compound	space group	system	theory	calculated E_gap [eV]
tetragonal Pb2SnTiO6	P4mm, tetragonal	initial space group Cm	DFT (PBE)	2.28